Formula  Space group  Method  Result
C9H14AgN3O5  No. 2  r²SCAN+rVV10  ratio of bulk to shear moduli (K/G) 3.05; speed of longitudinal sound waves 3.60 km s⁻¹; sound velocity vT (shear mode) 1.72 km s⁻¹; Debye sound velocity vD 1.93 km s⁻¹; Debye temperature TD 277 K; minimum lattice contribution to the thermal conductivity 0.91 W/(m K)
LaPTe  P21/m  HSE06  calculated bandgap energy 0.00 eV
K3CdF7  Cm  r2SCAN  shortest F–F distance 1.96 Å; nearest-neighbour bond length d(Cd–F) 2.14 Å; nearest-neighbour bond length d(K–F) 2.57 Å
CsNaPo  No. 129  r²SCAN shifted to the HSE06 gap + SOC  ordinary index no at 589 nm (E ⊥ c) 2.50; n (E ∥ c, λ = 589 nm) 2.53
Sr2NiTeO6  No. 225  r²SCAN+U  magnetization M 0.00 μB/atom
LaMg10Zn2  Fmmm  r2SCAN  resistivity–mean free path product along the worst axis 29.6 ×10⁻¹⁶ Ω m²
potassium thallium tin bromide KTlSnBr6  No. 163  r²SCAN+rVV10  mean Bader basin volume V_Bader of K 22.4 Å^3; mean Bader basin volume V_Bader of Tl 33.5 Å^3; mean Bader basin volume V_Bader of Sn 14.7 Å^3; mean Bader basin volume V_Bader of Br 40.9 Å^3
Tl2Sc2US6  C2/m  HSE06  calculated Eg (direct) 2.41 eV
strontium silver plutonium sulfide SrAgPuS3  No. 63  r2SCAN  a-axis hole effective mass 0.41 m0; hole effective mass along b 1.9 m0; c-axis hole effective mass 3.2 m0
Ba2SrIn intermetallic  No. 99  r2SCAN  V/N 49.9 Å3/atom
silver gold germanide AgAu6Ge  No. 123  r2SCAN  plasma energy ħω_p 5.73 eV; rms electron group velocity at EF 8.56 ×10⁵ m/s; interconnect figure of merit ρλ 13.4 ×10⁻¹⁶ Ω m²; minimum plasma frequency 5.71 eV; maximum Drude plasma frequency 5.77 eV; ρ0λ along the best axis 13.4 ×10⁻¹⁶ Ω m²
LaNiZn4  P-6m2  r2SCAN  resistivity–mean free path product along the worst axis 13.5 ×10⁻¹⁶ Ω m²